Calculated properties

PBEsol predicts that wurtzite GaN with O on 6.25% of the anion sites and compensating vacancies on 2.08% of the cation sites (stress-free, Ga47N45O3 cell, single domain) (remark: not checked against measurements) has a piezoelectric constant e33 of 0.72 C/m², a piezoelectric constant e31 of -0.46 C/m², a piezoelectric constant e15 of -0.30 C/m² and a piezoelectric constant e31,f of a clamped film of -0.64 C/m². HSE06 gives polar o-ZrO2 with 9.38% of the cations replaced by Cd and 4.69% of the O sites left vacant as compensation (stress-free, one Zr29Cd3O61 SQS, monodomain, 1 = long axis, 3 = polarization direction with fluorite as the nonpolar reference) (remark: not checked against measurements; the polar phase is strongly distorted) a piezoelectric constant e33 of 0.78 C/m², a piezoelectric constant e31 of 0.71 C/m², a piezoelectric constant e32 of -0.71 C/m², a piezoelectric constant e15 of 0.29 C/m² and a piezoelectric constant e24 of 0.67 C/m². r2SCAN+rVV10 predicts that the polar Pca2₁ phase of HfO2 with 12.5 cat.% Sc and 12.5 cat.% Nb (stress-free, one Hf24Sc4Nb4O64 SQS, monodomain, 1 = long axis, 3 = polarization direction with fluorite as the nonpolar reference) (remark: not checked against measurements) has a piezoelectric constant e33 of -1.42 C/m², a piezoelectric constant e31 of -2.02 C/m², a piezoelectric constant e32 of -1.68 C/m², a piezoelectric constant e15 of -0.34 C/m² and a piezoelectric constant e24 of 0.69 C/m². LDA predicts that polar o-HfO2 with 6.25% of the cations replaced by Gd and 1.56% of the O sites left vacant as compensation (film orientation (111), biaxial strain +1%, alloy model: one Hf30Gd2O63 SQS, domain state: single, tensor axes: 1 = long axis, 3 = P direction from the fluorite reference) (remark: not checked against measurements) has a piezoelectric constant e33 of -1.32 C/m², a piezoelectric constant e31 of -1.28 C/m², a piezoelectric constant e32 of -1.36 C/m², a piezoelectric constant e15 of -0.15 C/m² and a piezoelectric constant e24 of 0.70 C/m². r2SCAN+rVV10 gives polar o-ZrO2 with 3.12% of the cations replaced by Co and 1.56% of the O sites left vacant as compensation (stress-free, one Zr31CoO63 SQS, monodomain, 1 = long axis, 3 = polarization direction with fluorite as the nonpolar reference) (remark: not checked against measurements) a piezoelectric constant e33 of -1.52 C/m², a piezoelectric constant e31 of -1.54 C/m², a piezoelectric constant e32 of -1.91 C/m², a piezoelectric constant e15 of -0.24 C/m² and a piezoelectric constant e24 of 0.70 C/m². LDA predicts that polar o-Hf0.5Zr0.5O2 with 3.12% of the cations replaced by Pb and 1.56% of the O sites left vacant as compensation (stress-free, one Zr16Hf15PbO63 SQS, monodomain, 1 = long axis, 3 = polarization direction with fluorite as the nonpolar reference) (remark: not checked against measurements) has a piezoelectric constant e33 of -1.57 C/m², a piezoelectric constant e31 of -1.24 C/m², a piezoelectric constant e32 of -1.65 C/m², a piezoelectric constant e15 of -0.16 C/m² and a piezoelectric constant e24 of 0.72 C/m². r2SCAN gives wurtzite AlN co-doped with Ca (8.33% of cation sites) and Si (8.33% of cation sites) ((0001) monodomain film, in-plane biaxial strain +2%, a single quasi-random Al40Ca4Si4N48 configuration) (remark: not checked against measurements) a piezoelectric constant e33 of 1.86 C/m², a piezoelectric constant e31 of -0.41 C/m², a piezoelectric constant e15 of -0.20 C/m² and a piezoelectric constant e31,f of a clamped film of -1.10 C/m². r2SCAN gives wurtzite Zn0.67Mg0.33O:Na (4.17% of cation sites) with compensating O vacancies (2.08% of O sites) (fully relaxed, single Zn30Mg16Na2O47 SQS, single domain) (remark: not checked against measurements) a piezoelectric constant e33 of 1.47 C/m², a piezoelectric constant e31 of -0.58 C/m², a piezoelectric constant e15 of -0.44 C/m² and a piezoelectric constant e31,f of a clamped film of -1.41 C/m².